Calculated properties

Calculations on ZnGa2Te4 (space group Pc) with r2SCAN+rVV10 yield a formation enthalpy of -0.44 eV/atom.
Calculations on trigonal NiZn₃Te₅ (space group P3, No. 143) with r2SCAN+rVV10 yield a formation enthalpy of -0.40 eV/atom.
Calculations on Th2GeTe (space group R-3m) with r2SCAN+rVV10 yield a formation enthalpy of -1.18 eV/atom.
With r2SCAN+U, we obtain for rhombohedral NiBa₂Te₃O₁₂ (space group R-3m, No. 166) a formation enthalpy of -1.72 eV/atom.
Calculations on orthorhombic HfNa₂SiO₅ (space group Pna2₁, No. 33) (no spin) with r²SCAN yield a formation enthalpy of -2.94 eV/atom.
With r²SCAN, we obtain for tetragonal Cr₃Tb₁₃Ge₂Te₁₂ (space group P4mm, No. 99) a formation enthalpy of -1.29 eV/atom.
Calculations on Sr3VSb3 (space group I-4m2) with r²SCAN yield a formation enthalpy of -0.85 eV/atom.
With r²SCAN, we obtain for La2PdIrO6 (space group C2/m) a formation enthalpy of -2.23 eV/atom.
Calculations on Sc4FeSe (space group Pnma) with r²SCAN yield a formation enthalpy of -0.58 eV/atom.
With r²SCAN, we obtain for orthorhombic GaBiO₃ (space group Amm2, No. 38) a formation enthalpy of -1.65 eV/atom.
With r2SCAN+rVV10, we obtain for Au2SbI (space group Pmmn) a formation enthalpy of 0.03 eV/atom.
Calculations on triclinic C₁₆TeS₂ (space group P1, No. 1) (no spin) with r2SCAN+rVV10 yield a formation enthalpy of 0.03 eV/atom.
With r²SCAN, we obtain for TiMo4Ga2 (space group Pm) a formation enthalpy of -0.27 eV/atom.
With r2SCAN+rVV10, we obtain for monoclinic SnGa₂O₃ (space group C2/m, No. 12) a formation enthalpy of -1.73 eV/atom.
With r²SCAN, we obtain for rhombohedral Fe₄PS₇ (space group R3, No. 146) a formation enthalpy of -0.46 eV/atom.
Calculations on In2B3 (space group P-3m1) with r²SCAN yield a formation enthalpy of 0.07 eV/atom.
Calculations on trigonal Sb₂B₉N₉ (space group P321, No. 150) with r2SCAN+rVV10 yield a formation enthalpy of -1.25 eV/atom.
With r2SCAN+U, we obtain for FeAlRh2O6 (space group P-6m2) a formation enthalpy of -1.76 eV/atom.
Calculations on orthorhombic AgMgAs (space group Pnma, No. 62) with r2SCAN+rVV10 yield a formation enthalpy of -0.32 eV/atom.
Calculations on tetragonal AlMn₃LaN₄ (space group I4₁/a, No. 88) with HSE yield a formation enthalpy of -0.88 eV/atom.
With r²SCAN, we obtain for monoclinic ZrGa₂AgO₆ (space group Pc, No. 7) a formation enthalpy of -2.14 eV/atom.
Calculations on cubic Ca₂Sb₂O₇ (space group Fd-3m, No. 227) with r²SCAN yield a formation enthalpy of -2.33 eV/atom.
With r²SCAN, we obtain for tetragonal ordered Cd₀.₂Zn₀.₈O (space group I4/mmm, No. 139) a formation enthalpy of -1.29 eV/atom.
With r²SCAN, we obtain for rhombohedral Sr₃AsP (space group R3c, No. 161) a formation enthalpy of -1.28 eV/atom.